[SevenNet-0 (machine-learned potential)] CoMn2Sn3 (Cmmm): E_form = -0.05 eV/atom
[DFT-HSE06] Ga4AlN4As (R3m): E_form = -0.41 eV/atom
[DFT-HSE06] AuCu2La3 (P4/mmm): E_form = -0.35 eV/atom
[DFT-PBEsol] CsSbSe2 (R3m): E_form = -0.67 eV/atom
[DFT-PBEsol] ClF5Si2 (I4mm): E_form = -2.37 eV/atom
[mBEEF] Al2N4ScY (P2/m): E_form = -1.51 eV/atom
[DFT-HSE06] Al6Ge5 (R-3c): E_form = 0.03 eV/atom
[AM05] MgO2Sr (P3121): E_form = -2.67 eV/atom
[DFT (LDA)] AlIrLiZr (F-43m): E_form = -0.76 eV/atom
[r2SCAN+D3(BJ)] NbO6ScSr2 (C2/m) (remark: doubtful: it includes the strain energy of another functional's geometry): E_form = -3.47 eV/atom
[DFT-r2SCAN] MoRhTaTi (P4mm): E_form = -0.48 eV/atom
[r2SCAN+D3(BJ)] BrScTe (C2/m): E_form = -1.64 eV/atom
[SevenNet-0 (machine-learned potential)] B4Co4Mn3Ni (Amm2): E_form = -0.31 eV/atom
[DFT-r2SCAN] Al2CaCu4 (I4/mmm): E_form = -0.25 eV/atom
[BEEF-vdW] CdHg2S2Se (R3m): E_form = -0.25 eV/atom
[PET-OMat-S (machine-learned potential)] CoIrMgZr (F-43m): E_form = -0.50 eV/atom
[r2SCAN+D3(BJ)] Al2GaO6Sc (R3m): E_form = -3.06 eV/atom
[r2SCAN+D3(BJ)-ATM] Cs2CdS2 (Ibam) (remark: doubtful: it includes the strain energy of another functional's geometry): E_form = -1.26 eV/atom
[SCAN] Al3InNSb3 (R3m) (remark: doubtful: it includes the strain energy of another functional's geometry): E_form = -0.16 eV/atom
[MACE-MPA-0 (machine-learned potential)] Sc2SeS (R-3m): E_form = -1.75 eV/atom
[DFT (LDA)] AlGeW6 (Pm-3) (remark: doubtful: it includes the strain energy of another functional's geometry): E_form = 0.00 eV/atom
[r2SCAN+rVV10] AgMgNiSc (F-43m): E_form = -0.22 eV/atom
[DFT (LDA)] C4Mo3W (Pmm2): E_form = -0.23 eV/atom
[DFT-PBEsol] C2Nb3Sb2Ta (P3m1): E_form = -0.48 eV/atom